Calculated properties

Crystal; Theory; Remark; Result
Br on N's site in free-standing monolayer h-BN; r2SCAN+rVV10; not checked against measurements; formation energy when neutral (from solid Br and N2 gas) 5.41 eV
NO on Se's site in free-standing monolayer 2H-MoSe2; rev-vdW-DF2; "the same atoms are lower as another defect; a lower bound, as the guest's own compounds aren't counted; not checked against measurements"; "E_f(q=0) under Mo-rich conditions with N and O from N₂ and O₂ gas, respectively -0.13 eV; E_f(q=0) under Se-rich conditions with N and O from N₂ and O₂ gas, respectively 0.79 eV"
interstitial Mo inside the layer in free-standing monolayer MoS2 (2H) under 4% biaxial tension; HSE06; not checked against measurements; "formation energy for charge state q = 0, with μ_Mo from body-centered cubic Mo 2.79 eV; formation energy at q = 0 under molybdenum-rich conditions 2.79 eV; formation energy at q = 0 under sulfur-rich conditions 5.56 eV"
Cr-for-W substitution in a freestanding 2H-phase WS₂ monolayer; HSE06; "a hybrid suits the metal reservoir poorly; a lower bound, as the guest's own compounds aren't counted; not checked against measurements"; "neutral dopant formation energy in W-rich conditions with bcc Cr as the dopant reference 1.64 eV; neutral dopant formation energy in S-rich conditions with bcc Cr as the dopant reference -1.10 eV"
V atom occupying the Hf lattice site in an unsupported 1T-HfSe₂ monolayer; r2SCAN+rVV10; "depends on the cell's size; not checked against measurements"; formation energy when neutral (from bcc V and hcp Hf) 2.59 eV
GaS (monolayer, freestanding) with O₂ in place of one sulfur atom; HSE06; "a lower bound, as the guest's own compounds aren't counted; not checked against measurements"; "formation energy of the neutral defect under Ga-rich conditions, with μ_O referenced to O₂ gas -5.13 eV; formation energy of the neutral defect under S-rich conditions, with μ_O referenced to O₂ gas -3.58 eV"
Fe_W–H_ad complex in free-standing monolayer 2H-WSe₂; HSE06; "the same atoms are lower as another defect; a hybrid suits the metal reservoir poorly; a lower bound, as the guest's own compounds aren't counted; not checked against measurements"; "neutral defect formation energy under W-rich conditions (Fe referenced to bcc Fe, H to H₂ gas) 3.25 eV; neutral defect formation energy under Se-rich conditions (Fe referenced to bcc Fe, H to H₂ gas) 1.31 eV"
free-standing pentagonal PdSe₂ ML with O on one Se site; rev-vdW-DF2; "a lower bound, as the guest's own compounds aren't counted; not checked against measurements"; "formation energy of the neutral defect under Se-rich conditions, with μ_O referenced to O₂ gas -0.10 eV; formation energy of the neutral defect under Pd-rich conditions, with μ_O referenced to O₂ gas -0.29 eV"